First-principles data

ordered Ge0.5Sn0.5O2 (Cmmm, no. 65) | PBE | volume: 11.2 Å³/atom